Calculations on the reaction Ca(TMEDA)* + 2 F* → Ca vacancy + CaF2(TMEDA)(g) (TMEDA = tetramethylethylenediamine) at a top Ca atom (originally bonded to 7 F) on CaF<sub>2</sub>(111) surface (surface unit cell of 1.52 nm²) with rev-vdW-DF2//r2SCAN+rVV10 (remark: not checked against measurements) yield an E<sub>des</sub> of the etch product of 5.09 eV.
With HSE06, we obtain for Fe on Ga's site next to interstitial N in wurtzite GaN [P63mc] (charge 0, spin 2, about Cs symmetry, nucleus: N with 1 N at 1.31 Å, 1 Fe at 1.77 Å and 1 Ga at 1.86 Å, part of the defect, 1.77 Å from the atom with the most spin) a net p-electron spin within the atom's projector augmented-wave sphere of 0.089 electrons.
With HSE06 on r2SCAN+rVV10 geometries, we obtain for polar orthorhombic (Pca21) HfO<sub>2</sub> with Er on 6.25% of the cation sites and compensating vacancies on 1.56% of the O sites (-2% biaxial strain relative to the polar phase's (111) plane, lowest-energy orientation for this phase, one Hf<sub>30</sub>Er<sub>2</sub>O<sub>63</sub> SQS cell) (remark: not checked against measurements; 4f levels left out) a highest occupied level relative to that of the polar Pca2_1 film, aligned at the anions of 0.00 eV and a ΔE<sub>CBM</sub> vs polar Pca21 film (anion alignment) of 0.00 eV.
With r2SCAN, we obtain for Ir migration by the vacancy mechanism in Nb4N3 [I4/mmm] (on Nb's site, paired with a vacancy of Nb) a net Bader charge of the Ir atom in the transition state of 0.16 e, a local magnetic moment on Ir in the transition state of 0 μ_B, a transition-state relaxation volume of -5.2 Å^3 and a closest Ir-N contact in the saddle-point configuration of 2.09 Å.
With rev-vdW-DF2, we obtain for the band of the symmetric Si-C stretch of CH3 bonded to Si (mixed with the symmetric Si-O stretch of O bonded to two Si; one mode per cell) at the reacting site before the step O-SiMe3* + Al2Me6 → O-Al2Me5* + SiMe4 (earlier: SiMe3(NMe2) binds at O-H and loses NMe2 as HNMe2) on α-cristobalite SiO<sub>2</sub>(101) surface with 4.9 single silanol groups per nm² (1.6 nm² supercell) (remark: such values missed their lab check in r2SCAN+rVV10; less sure, as it couples to atoms that were held) a wave number (harmonic) of 579 cm⁻¹.
Calculations on the aqueous cleavage of the Ge-Ge bond of GeH(GeH3)2-GeH3 (a cluster model of germanium) by acid hydrolysis with H3O⁺ (3 further explicit waters, etchant at 1 mol/L, dissociative path) with ωB97M-V/SMD//B3LYP-D4 (remark: this method missed its lab check; ωB97M-V's barriers for Ge and SiGe are far above those from measured etch rates) yield a ΔE‡_elec(gas) contribution to ΔG‡ (25 °C) of 118.2 kJ/mol, a solvation part of ΔG<sub>act</sub> (continuum model, T = 25 °C) of 26.1 kJ/mol, a vibrational zero-point term in the activation Gibbs energy at T = 25 °C of -5.0 kJ/mol, a thermal enthalpy term in the activation free energy at 25 °C of 0.5 kJ/mol and an entropic contribution (−TΔS‡) to the Gibbs free energy of activation at 25 °C of 53.2 kJ/mol.
With HSE06 on r2SCAN geometries, we obtain for an O atom (bonded to 4 In; 3.20 Å from the defect) at interstitial H (charge -1; as H on metal; nearest metals In at 1.8 Å, In at 1.9 Å, Zn at 2.2 Å, Zn at 3.5 Å and In at 3.5 Å) in a-InZnO (In:Zn = 5:1) (remark: such values missed their lab check; a learned potential made the glass; usually not the lowest form at this charge) a nuclear quadrupole coupling constant C_Q of ¹⁷O of 1.44 MHz.
Calculations on an O atom (bonded to 2 In and 1 Ga at 1.88 to 2.12 Å) in a-InGaO (In:Ga = 2:1) (quenched sample no. 4, free of defects) with HSE06 on r2SCAN geometries (remark: such values missed their lab check; a learned potential made the glass) yield a nuclear quadrupole coupling constant C_Q of ¹⁷O of 3.81 MHz.
Calculations on the O atom (of those within 4 Å) whose 1s level changes most at an O vacancy (charge +2) in reduced-density amorphous InGaZnO<sub>4</sub> (ρ = 5.24 g cm⁻³) with HSE06 ΔSCF on r2SCAN geometries (remark: not checked against measurements; a learned potential made the glass; some sites aren't minima in HSE06; most sites include a lasting rearrangement of the glass) yield a 1σ scatter in ΔE<sub>B</sub>(O 1s) over 35 sites of 0.57 eV.
Calculations on SiH<sub>2</sub>Cl<sub>2</sub> on clean GaP(110) (not dissociated, surface concentration 0.80E14 cm-2) with ωB97M-V//r2SCAN+rVV10 (remark: the same calculation in r2SCAN+rVV10 missed its lab check; at best metastable, as a reacted form is lower in r2SCAN+rVV10) yield an adsorption energy E<sub>ads</sub> (negative = exothermic) of -0.66 eV.
With r2SCAN+rVV10, we obtain for the reaction O-TaCl4* + H2O → O-TaCl3(OH)* + HCl (co-reactant's ligand exchange; following O-H* + TaCl5 → O-TaCl4* + HCl; the grafted Ta is bonded to two O of the surface) on hydroxylated m-HfO<sub>2</sub>(001) surface with 7.6 nm⁻² of bridging OH (1.06 nm² surface cell) (remark: this method missed its lab check on barriers; a higher saddle may lie on the way; other bonds change too; the barrier may be largely the molecule's release from another site; the path ends above the lowest product, and the step's own rise may be far lower) an overall E<sub>a</sub> (max. rise from any state to a later state, incl. desorption) of 1.48 eV.
Calculations on a Ga atom (bonded to 3 O and 1 H; to 4 O without the defect; 1.74 Å from the defect) at an O vacancy holding one H (charge +1; as H on metal; the missing O was bonded to 2 Ga and 1 Zn; nearest metals Ga at 1.9 Å, Ga at 2.0 Å, Zn at 2.6 Å, Zn at 3.0 Å and Zn at 3.4 Å) in a-GaZnO (Ga:Zn = 1:5) with r2SCAN (remark: such values missed their lab check; a learned potential made the glass) yield a NQCC C_Q for Ga-71 of 22.2 MHz and an EFG asymmetry parameter η of 0.36.
With r2SCAN, we obtain for an In atom (bonded to 6 O; 3.85 Å from the defect) (the lower in coupling of 2 such) at an O vacancy (charge +2; the missing O was bonded to 2 In and 1 Zn; nearest metals Zn at 1.7 Å, In at 2.5 Å, In at 2.6 Å, In at 3.4 Å and In at 3.5 Å) in amorphous 10:1:1 indium-gallium-zinc oxide (remark: such values missed their lab check, which had only other elements; a learned potential made the glass; the sign means little, as η is near 1) a C_Q (e²qQ/h) of ¹¹⁵In of 130 MHz and an EFG asymmetry parameter η of 0.96.
Calculations on Tc on In's site in bixbyite In2O3 [Ia-3] (on the In site with 6 O neighbours at a mean 2.19 Å, net spin 2 μB at charge +2 and 3 μB at charge +1, in a metastable form at charge +1) with HISS + one-dimensional multiphonon theory with HSE06 coupling (remark: other routes probably dominate; such values missed their lab check badly, and real capture can be far faster) yield a direct non-radiative multiphonon capture cross-section for electrons at room temperature, defect initially in charge state +2 of 4.4e-18 cm².
Calculations on an ordered monolayer of the sulfonic acid C8H18O3S (R-SO3H → RSO3* + H*, R = octyl, H* on a surface anion) on bare tetragonal SrTiO3(001), SrO-ended (surface density 2.2 molecules per nm², 2 in each cell) with optB88-vdW on rev-vdW-DF2 geometries (remark: this kind of calculation missed its lab check; such changes were mostly too negative) yield a work function change upon coating (vacuum level shift, no band bending) of 1.25 eV.
With ωB97M-V with measured sublimation enthalpies, we obtain for the reaction Ir(hfac)(CO)2(g) + 7 H2O(g) → Ir(s) + CF3CHO(g) + 5 CO2(g) + 11/2 H2(g) + 3 HF(g) (hfac: hexafluoroacetylacetonate) (remark: this method missed its lab check) an enthalpy of reaction at 298 K of 0.38 eV.
With r2SCAN-D4/SMD//B3LYP-D4, we obtain for acid hydrolysis of the Ge–Si bond in the SiGe cluster model GeH(SiH<sub>3</sub>)<sub>2</sub>-SiH<sub>3</sub> by aqueous H<sub>3</sub>O⁺ (cluster + 3 explicit waters, 1 mol dm⁻³ etchant, competing non-lowest path, dissociative) (remark: this method missed its lab check; rough, as a constrained structure stands in for a saddle; ωB97M-V's barriers for Ge and SiGe are far above those from measured etch rates) a ΔG‡(25 °C, largest rise from reactants or any earlier minimum) of 198.3 kJ/mol.
Calculations on randomly distributed substitutional Pt on Rh sites in Rh [Fm-3m] (c = 25.0/100 per lattice site) with PBEsol yield a density of states at the Fermi level of 1.4 states/(eV atom).
Calculations on the recoil ejection of Al from the surface of clean Al(110) surface after addition of 2.2 O/nm² (Al launched straight out along the surface normal, 6×Al-Al + 2×Al-O bonds, 1.29 Å under the highest atom, A = 0.90 nm², T = 0 K) with r2SCAN molecular dynamics (remark: not checked against measurements) yield an estimated residual outward kinetic energy of Al after escape, for a recoil energy of 8.335 eV of 0.04 eV.
Calculations on the band of the rock of CH3 bonded to Ru and Si (the 2nd highest in wavenumber of 3 such; one mode per cell) at the reacting site after the step SiHMe3 → SiMe3* + H* on bare Ru(0001) surface (1.0 nm² supercell) with rev-vdW-DF2 (remark: not checked against measurements; the product may have lower forms) yield an IR intensity per cell with the field normal to the surface of 0.0 km/mol.
Calculations on a Ga atom (bonded to 4 O; 3.86 Å from the defect) at an O vacancy (charge +2; the missing O was bonded to 2 In and 1 Ga; nearest metals In at 2.3 Å, Ga at 2.7 Å, In at 2.8 Å, Ga at 3.1 Å and Ga at 3.3 Å) in amorphous 1:4:1 indium-gallium-zinc oxide with r2SCAN (remark: such values missed their lab check; a learned potential made the glass) yield a NQCC C_Q for Ga-71 of -13.9 MHz and an EFG asymmetry parameter η of 0.82.
With HSE06, we obtain for the hafnium–vacancy complex (Hf<sub>Al</sub>–v<sub>O</sub>) in theta-Al<sub>2</sub>O<sub>3</sub> (most stable geometry for each charge state) (remark: the supercell may bias an open shell's anisotropy; not checked against measurements) a thermodynamic transition level ε(+1/0) relative to the valence band maximum at a hydrostatic volumetric strain of -1.5% of 4.499 eV, a thermodynamic transition level ε(+1/0) relative to the valence band maximum at a hydrostatic volumetric strain of +1.5% of 4.525 eV, an ε(+1/0) − E<sub>VBM</sub> at -2% biaxial (001) strain of 4.572 eV, an ε(+1/0) − E<sub>VBM</sub> at +2% biaxial (001) strain of 4.468 eV, an ε(+1/0) − E<sub>VBM</sub> under [100] uniaxial stress at -1% strain of 4.484 eV and an ε(+1/0) − E<sub>VBM</sub> under [100] uniaxial stress at +1% strain of 4.540 eV.
With PBEsol ΔSCF on r2SCAN+rVV10 geometries, we obtain for a C atom (in C3H7O; bonded to 3 H and C; one of 2 alike) of reacted iPrOH (split into C3H7O (on Ti) and H (on Ti)) on pristine Ti(0001) (areal coverage of 0.84 per square nanometer) (remark: its lab check passed, but had no case like this; other products may be lower) a C 1s core-level binding energy (CLBE, Fermi-level reference, aligned to one measured peak) of 284.99 eV.
Calculations on an O atom (bonded to 1 Ga and 3 Zn; 2.47 Å from the defect) at an O vacancy with one H 4.2 Å away (charge -1; as H on metal; the missing O was bonded to 1 Ga and 3 Zn; the metals nearest to the vacant site are Zn at 1.4 Å, Zn at 1.4 Å, Zn at 1.6 Å, Zn at 3.4 Å and Zn at 3.4 Å) in amorphous 1:3:6 indium-gallium-zinc oxide with HSE06 on r2SCAN geometries (remark: such values missed their lab check; a learned potential made the glass; metals trap two of the electrons, and in HSE06 such forms are almost never as stable as charge +1; the sign means little, as η is near 1) yield a nuclear quadrupole coupling constant C_Q of ¹⁷O of 4.01 MHz.